{"compound": "SnSi3", "space_group": "P-4m2", "system": "neutral O interstitial, 32-atom cell, Sn-rich", "method": "PBEsol", "ΔEf [eV]": -3.03}